DFT results

Cs2AgAsCl6 [P4/mmm] (on the lattice of Cs2AgSbCl6) was studied in PBEsol, where its nearest-neighbor distance averaged over all atoms equals 2.770 Å and its average of the 6 shortest interatomic distances from the As site equals 2.570 Å. Within PBEsol, cubic Hf2SrBaO6 [Fm-3m, no. 225] (remark: doubtful) is found to have a mh* (harmonic average over directions) of 1.252 m_e.